Calculated properties

[r2SCAN+D3(BJ)] BeO (space group P42/mnm), +1.5% biaxial strain in the (110) plane (remark: without LO-TO splitting): highest Γ-point phonon frequency = 982 cm⁻¹ [observed: unstrained BeO (bromellite, P63mc): highest zone-centre phonon = 1097 cm⁻¹ (Raman)]